DFT results

With DFT (PBEsol), we obtain for (Li, Y)-codoped w-ZnO with Li on 8.33% and Y on 8.33% of cation sites (0 GPa, Zn$_{40}$Li$_{4}$Y$_{4}$O$_{48}$ quasirandom supercell, single configuration, one polar domain) (remark: not checked against measurements) a C$_{11}$ of 172 GPa, a C$_{12}$ of 105 GPa, a C$_{13}$ of 93 GPa, a C$_{33}$ of 155 GPa and a C$_{44}$ of 33 GPa.

Calculations on Sr/Mo co-substituted Pca2₁ HfO$_{2}$ (Sr on 3.12% of cation sites, Mo on 3.12% of cation sites) (zero stress, single Hf$_{30}$SrMoO$_{64}$ SQS, single domain, axis 1 ∥ long axis, axis 3 ∥ P (fluorite reference)) with DFT (LDA) (remark: not checked against measurements) yield a C$_{11}$ of 394 GPa, a C$_{22}$ of 399 GPa, a C$_{33}$ of 377 GPa, a C$_{23}$ of 137 GPa, a C$_{13}$ of 125 GPa and a C$_{12}$ of 160 GPa.

With r2SCAN+rVV10, we obtain for Sc/W co-substituted Pca2₁ ZrO$_{2}$ (Sc on 6.25% of cation sites, W on 3.12% of cation sites) (zero stress, single Zr$_{29}$Sc$_{2}$WO$_{64}$ SQS, single domain, axis 1 ∥ long axis, axis 3 ∥ P (fluorite reference)) (remark: not checked against measurements) a C$_{11}$ of 353 GPa, a C$_{22}$ of 378 GPa, a C$_{33}$ of 368 GPa, a C$_{23}$ of 121 GPa, a C$_{13}$ of 100 GPa and a C$_{12}$ of 135 GPa.

Calculations on (Sr, Hf)-codoped w-AlN with Sr on 12.5% and Hf on 12.5% of cation sites (0 GPa, Al$_{36}$Sr$_{6}$Hf$_{6}$N$_{48}$ quasirandom supercell, single configuration, one polar domain) with DFT (PBEsol) (remark: not checked against measurements) yield a C$_{11}$ of 264 GPa, a C$_{12}$ of 123 GPa, a C$_{13}$ of 106 GPa, a C$_{33}$ of 242 GPa and a C$_{44}$ of 76 GPa.

Calculations on Y,Gd-codoped polar orthorhombic (Pca2_1) ZrO$_{2}$ with Y on 3.12% and Gd on 3.12% of the cation sites and compensating vacancies on 1.56% of the O sites (zero stress, single Zr$_{30}$YGdO$_{63}$ SQS, single domain, axis 1 ∥ long axis, axis 3 ∥ P (fluorite reference)) with r2SCAN+rVV10 (remark: not checked against measurements) yield a C$_{11}$ of 356 GPa, a C$_{22}$ of 370 GPa, a C$_{33}$ of 364 GPa, a C$_{23}$ of 122 GPa, a C$_{13}$ of 111 GPa and a C$_{12}$ of 143 GPa.

Calculations on Hf$_{0.5}$Zr$_{0.5}$O$_{2}$ (polar orthorhombic Pca2₁) doped with Sr on 6.25% of the cation sublattice and charge-balanced by vacancies on 3.12% of O sites (ε$_{biax}$ = +2%, (001) film, one Hf$_{15}$Zr$_{15}$Sr$_{2}$O$_{62}$ SQS, monodomain, axes: 1 long, 3 along P (P = 0 in fluorite)) with DFT (r2SCAN) (remark: not checked against measurements) yield a C$_{11}$ of 197 GPa, a C$_{22}$ of 315 GPa, a C$_{33}$ of 321 GPa, a C$_{23}$ of 92 GPa, a C$_{13}$ of 59 GPa and a C$_{12}$ of 52 GPa.

Calculations on polar orthorhombic (Pca21) Hf0.5Zr0.5O2 with Sc on 6.25% of the cation sites and Cl on 3.12% of the anion sites (stress-free, one quasi-random Hf15Zr15Sc2O62Cl2 cell, single domain, axis 1 the long one and 3 along the polarization as counted from fluorite) with DFT (LDA) (remark: not checked against measurements) yield a C$_{11}$ of 399 GPa, a C$_{22}$ of 380 GPa, a C$_{33}$ of 358 GPa, a C$_{23}$ of 127 GPa, a C$_{13}$ of 119 GPa and a C$_{12}$ of 162 GPa.

With r2SCAN+rVV10, we obtain for La,Sc-codoped polar orthorhombic (Pca2_1) ZrO$_{2}$ with La on 3.12% and Sc on 3.12% of the cation sites and compensating vacancies on 1.56% of the O sites (zero stress, single Zr$_{30}$LaScO$_{63}$ SQS, single domain, axis 1 ∥ long axis, axis 3 ∥ P (fluorite reference)) (remark: not checked against measurements) a C$_{11}$ of 359 GPa, a C$_{22}$ of 360 GPa, a C$_{33}$ of 359 GPa, a C$_{23}$ of 117 GPa, a C$_{13}$ of 108 GPa and a C$_{12}$ of 139 GPa.